First-principles data

[HSE06+D3(BJ)//r²SCAN+rVV10] Al_6 cluster on β-Si₃N₄(10-10) with 4.5 NH₂ and 4.5 NH groups per nm², lowest form found, unreacted with the surface (remark: the same calculation in r2SCAN+rVV10 missed its lab check): per-atom atomisation energy of the adsorbed cluster into gas-phase atoms, leaving the clean slab = 2.53 eV, E_frag (4 + 2 atoms, fragments adsorbed) = 1.64 eV
[PBEsol on HSE06 geometries] monoclinic InGaZnO₄ (IGZO) (P2/m), Zn–Sn complex (Zn(Ga)–Sn(Ga)), Ga and Zn ordered in rows, charge +1, spin 1/2, about C1 symmetry, nucleus: O with 1 Zn at 1.97 Å and 3 In at 2.17 to 2.19 Å, 2.87 Å from the atom with the most spin: ¹⁷O hyperfine coupling (A_xx + A_yy + A_zz)/3 = -5.05 MHz, electron–nuclear dipolar coupling constant T for ¹⁷O (A∥ = A_iso + 2T) = -11.1 MHz, quadrupolar coupling constant χ of oxygen-17 = -1.26 MHz, Voronoi atomic spin population ρ = 0.068 electrons